First-principles data

Cr segregant at the N-terminated Cu(111)/TiN(111) coincidence interface (A = 0.66 nm² per solute, coincidence lattice of 4:3 surface meshes, azimuthal rotation 30°, TiN strained by -2.4% and -2.4%) was studied in PBEsol (remark: the same calculation in r2SCAN missed its lab check; an idealized interface, with no sites tried inside the TiN; the two sides sheared, so it depends on the coverage), where its Rice-Wang change in the work of separation per solute atom (negative if embrittling) (solute on the Cu fracture surface) equals 1.51 eV.
Within PBEsol on HSE06 geometries, Be_Ga–Sn_Ga in monoclinic Ga2O3 (charge +1, spin 1/2, on the Ga site with 4 O at a mean 1.84 Å and the Ga site with 6 O at a mean 2.00 Å, about Cs symmetry, nucleus: Ga with 4 O at 1.83 to 1.88 Å, 3.36 Å from the atom with the most spin, mean of 2 alike) is found to have a quadrupole coupling eQVzz/h of ⁶⁹Ga of 20.3 MHz and a net spin on the atom (in its Voronoi cell) of 0.000 electrons.
Within LAK on r²SCAN geometries, the P63mc phase of AlN incorporating 3.0×10²¹ Sn atoms per cm³ in place of 6.25% of its Al atoms (periodic dopants in charge state q = 0, undoped lattice parameters from r2SCAN, w/o SOC) (remark: not checked against measurements) is found to have a computed mean energy of the minority-spin Sn s level in the gap (above the valence band edge) of 5.29 eV, a computed bottom of the minority-spin Sn s level in the gap (above the valence band edge) of 5.09 eV, a computed top of the minority-spin Sn s level in the gap (above the valence band edge) of 5.53 eV, a filling of the minority-spin Sn s level in the gap of 0.0 % and a share on Sn of the minority-spin Sn s level in the gap of 32 %.
An O atom (bonded to 1 Ga and 2 Zn; 3.00 Å from the defect) at an O vacancy with one H 2.1 Å away (charge -1; as H on metal; the missing O was bonded to 1 Ga and 3 Zn; the metals nearest to the vacant site are Ga at 1.7 Å, Zn at 1.8 Å, Zn at 2.0 Å, Zn at 2.6 Å and Zn at 2.7 Å) in non-crystalline InGaZnO4 formed by cooling at 270 kelvin per picosecond was studied in r2SCAN (remark: such values missed their lab check; a learned potential made the glass; it may ionize in a larger cell; metals trap two of the electrons, and in HSE06 such forms are almost never as stable as charge +1; includes a lasting rearrangement of the glass), where its quadrupole coupling C_Q of ¹⁷O equals -4.40 MHz and its field-gradient asymmetry η equals 0.70.
a (110)-oriented BaTiO3/BaZrO3 perovskite superlattice (repeated bilayers of 1 and 1 cation planes, free of stress, P4mm symmetry, pseudocubic axes chosen so that a ≤ b) was studied in PBEsol (remark: the same calculation in r2SCAN+rVV10 missed its lab check; the cell is polar, so this may be a frozen ferroelectric's response), where its soft-mode frequency along a equals 134 cm-1, its soft-mode frequency along b equals 134 cm-1, its soft-mode frequency along c equals 127 cm-1, its soft-mode share of the ionic permittivity along a equals 0.41, its soft-mode share of the ionic permittivity along b equals 0.41 and its soft-mode share of the ionic permittivity along c equals 0.51.
one hydrogen atom on suspended monolayer 1H-MoS2 with a single top-side sulfur vacancy (relaxed site after arrival from above) was studied in RPBE-D3(0) on r²SCAN+rVV10 geometries, where its net spin moment equals 1 μB.
Within rev-vdW-DF2, H2 adsorbed on Ni/Si-terminated NiSi(111) precovered with 1.9 (EtCp) per nm² (1.54 nm² cell) is found to have a net Bader charge on the adsorbate of -0.01 e, a work function change on adsorption of 0.00 eV and a highest harmonic wavenumber of the adsorbate of 4235 cm-1.
Within ωB97M-V/C-PCM//B3LYP-D4, hydrolytic Si–N scission by the acid H3O⁺(aq) in a Si(NH2)2(OH)-NHSiH3 cluster representing silicon nitride (6 added explicit waters, c(etchant) = 1 mol/L, along the associative path) (remark: this method missed its lab check) is found to have a Gibbs energy of the fourth intermediate relative to the separated reactants (adduct, 25 °C) of -5.0 kJ/mol, a Gibbs energy of the fifth transition state relative to the separated reactants (H transfer, 25 °C) of 8.7 kJ/mol, a Gibbs energy of the fifth intermediate relative to the separated reactants (adduct, 25 °C) of -20.4 kJ/mol, a Gibbs energy of the sixth transition state relative to the separated reactants (Si-N breaks, 25 °C) of -5.5 kJ/mol and a Gibbs energy of the product complex relative to the separated reactants (25 °C) of -101.9 kJ/mol.
cubic rocksalt (B1) Al0.67Sc0.33N with calcium and hafnium substituting 8.33% and 8.33% of the cations, respectively (fully relaxed, single Al24Sc16Hf4Ca4N48 SQS) was studied in r²SCAN+rVV10 (remark: not checked against measurements), where its lattice constant a equals 4.337 Å.
Within optB88-vdW//rev-vdW-DF2, SiH2Cl2* ⟶ SiH2Cl* + Cl* on a 9.2 nm⁻² Cl-precovered, Si-terminated TaSi2(10-12) surface (surface cell area 1.53 nm²) (remark: the same calculation in rev-vdW-DF2 missed its lab check on clean surfaces' barriers; the layer has a lower arrangement that the search missed; the surface itself rearranges; counts from the reactant's rearranged layer; the top may be too high, as its layer is in a higher form than the reactant's; may include a further rebuilding of the surface; the layer is metastable; only an estimate, as no saddle converged) is found to have an energy of the transition state relative to the gas-phase reactant of 2.64 eV.
Within harmonic transition-state theory on optB88-vdW//rev-vdW-DF2, the reaction Ru(cymene)(chd)* → Ru(cymene)* + chd* on Ru(0001) precovered with 5.7 CO per nm² (1.59 nm² cell, chd: 1,3-cyclohexadiene, cymene: p-cymene) (remark: the same calculation in rev-vdW-DF2 missed its lab check on clean surfaces' barriers; the barrier may be too high, as the path starts above the reactants' lowest state; the path may rise further; any barrier to entering the layer is left out; only an estimate, as no saddle converged; may be too fast, as any rise to the separated fragments isn't counted) is found to have a log10 of the reaction probability per collision from the gas (300 °C, if the layer doesn't block it) of -2.2.
An O atom (bonded to 2 In and 1 Ga; 2.88 Å from the defect) at an O vacancy holding one H (charge +1; as H on metal; the missing O was bonded to 2 In and 2 Ga; nearest metals Ga at 1.9 Å, In at 2.1 Å, In at 2.3 Å, Ga at 2.5 Å and Ga at 3.7 Å) in a-In-Ga-O (cation ratio In:Ga = 1:2) was studied in LAK on r²SCAN geometries (remark: such values missed their lab check; a learned potential made the glass; the structure isn't a minimum in HSE06), where its quadrupole coupling C_Q of ¹⁷O equals 5.22 MHz.
Within PBEsol on r²SCAN geometries, substitutional Bi on the Al site in PtAl2 in No. 225 (remark: not checked against measurements) is found to have a solution energy (against bulk Bi and bulk Al) of 1.75 eV.
An ordered monolayer of the carboxylic acid C7H5F9O2 (R-COOH → RCOO* + ½ H2, R = 1H,1H,2H,2H-perfluorohexyl) on bare Pt(111) (2.5 molecules per nm², 1 per cell) was studied in BEEF-vdW on rev-vdW-DF2 geometries (remark: this kind of calculation missed its lab check; such changes were mostly too negative), where its change in work function on coating equals -0.03 eV.
Within rev-vdW-DF2//r²SCAN+rVV10, RuCp2 adsorbed on β-Si3N4(0001) with 6.0 Si-H and 6.0 NH per nm² (molecular adsorption, coverage 0.67 nm⁻²) (remark: not checked against measurements) is found to have an adsorption energy (negative if bound) of -0.53 eV.
Within r²SCAN on r²SCAN+rVV10 geometries, reacted GeCl4 (split into Cl3Ge (on Si) and Cl (on Si)) on Si(100)(2×1) with 0.5 ML OH and 0.5 ML H paired on each dimer, with OH confined to one side of the row (0.85 nm⁻² coverage) (remark: the surface is metastable, as it has a lower form; includes a rearrangement of the slab; other products may be lower) is found to have a shift of the vacuum level by the adsorbate (relative to the adsorbate-free surface) of 0.83 eV.
Within HSE06, substitutional C on the Si site near the interface of nitrided SiO2 on 4H-SiC(11-20) (0.9 Å into the 4H-SiC from interface 1, at a site bonded to 1 C + 2 N + 1 O) (remark: one site in one model; one charge is only metastable; this method missed its lab check; includes rebonding) is found to have a vertical level above valence band of 4H-SiC (charge -1 to 0) of 2.22 eV, a relaxation energy after the vertical transition (charge -1 to 0) of 1.19 eV and a mass-weighted displacement ΔQ between the charge states (0/-1) of 4.7 amu^½ Å.
Within PBEsol on r²SCAN+rVV10 geometries, a shorted FeCAP made of (001)-oriented Pca21 ZrO2 and (111)-oriented, titanium-terminated TiN electrodes (8 cation planes thick, rock-salt TiN strained to fit the film, abrupt single-domain model, polarization counted from cubic fluorite, with 1/2 O removed and 1/2 N added for each outermost cation at its top interface, polarized toward the top interface) (remark: not checked against measurements; a band edge is near the Fermi level in r2SCAN+rVV10, so carriers may spill into the film) is found to have an out-of-plane electric field in the film (negative if it opposes the polarization) of -3.0 MV/cm.
iron atom replacing tellurium in a free-standing 2H-MoTe2 monolayer was studied in dielectric-dependent range-separated hybrid r²SCAN (remark: such values missed their lab check), where its transition level above valence band (+1/0) equals 0.65 eV, its transition level below conduction band (+1/0) equals 1.25 eV, its transition level relative to the vacuum level (+1/0) equals -4.75 eV, its transition level above valence band (0/-1) equals 1.30 eV, its transition level below conduction band (0/-1) equals 0.60 eV and its transition level relative to the vacuum level (0/-1) equals -4.09 eV.
An ordered monolayer of the thiol C8H18S (R-SH → RS* + H*, R = octyl, H* on a surface anion) on bare tetragonal SrTiO3(001), SrO-ended (4.95 molecules/nm², 3 per cell) was studied in rev-vdW-DF2 (remark: not checked against measurements; protons moved, so the layer isn't quite the equation's product), where its reaction energy per molecule (from the uncoated surface and the gas, negative if favourable) equals -1.71 eV and its reaction energy per area (from the uncoated surface and the gas, negative if favourable) equals -8.5 eV/nm².
A Ta atom (bonded to 5 N, and to As of the surface) of intact adsorbed Ta(NMe2)5 on bare GaAs (110) substrate (0.74 nm⁻² coverage) was studied in HSE06 ΔSCF on r²SCAN+rVV10 geometries (remark: not checked against measurements; less sure for a transition metal in a compound), where its core-level Ta 4f7/2 binding-energy shift (relative to Ta bonded to 5 N in gaseous Ta(NMe2)5) equals 0.27 eV.
A Zn atom (bonded to 4 O; to 5 O without the defect; 2.34 Å from the defect) at an O vacancy (charge 0; the missing O was bonded to 2 Ga and 1 Zn; nearest metals Ga at 1.4 Å, Ga at 1.7 Å, Zn at 2.3 Å, Ga at 3.1 Å and Ga at 3.1 Å) in a-Ga-Zn-O (cation ratio Ga:Zn = 2:1) was studied in HSE06 on r²SCAN geometries (remark: such values missed their lab check; a learned potential made the glass), where its quadrupole coupling C_Q of ⁶⁷Zn equals 20.4 MHz.
Within HSE06, Ti_Zr–O_i in baddeleyite (ZrO2) (ground-state configuration in each charge state) (remark: not checked against measurements) is found to have a lowest principal value of the elastic dipole (positive if it expands the crystal) (charge 0) of -9.5 eV, a middle principal value of the elastic dipole (positive if it expands the crystal) (charge 0) of 2.3 eV and a highest principal value of the elastic dipole (positive if it expands the crystal) (charge 0) of 5.6 eV.
An O atom (neighbours Ga at 1.85 Å (which has 4 O), Ga at 1.87 Å (4 O), In at 2.05 Å (5 O)) in amorphous InGaZnO_x (In/Ga/Zn molar ratio 2/2/1) (defect-free quenched configuration #8, spectral broadening 1 eV, measured ZnO peak used as the energy calibration standard) was studied in r²SCAN with half a core hole (remark: such values missed their lab check; a learned potential made the glass), where its onset of the O K-edge absorption (where the cross-section reaches 0.25 Mb) equals 532.07 eV, its centroid of the O K-edge absorption (over 528 to 548 eV) equals 539.53 eV, its peak energy of the O K-edge absorption (1st of 3 peaks) equals 534.1 eV, its peak energy of the O K-edge absorption (2nd of 3 peaks) equals 537.9 eV and its peak energy of the O K-edge absorption (3rd of 3 peaks) equals 546.8 eV.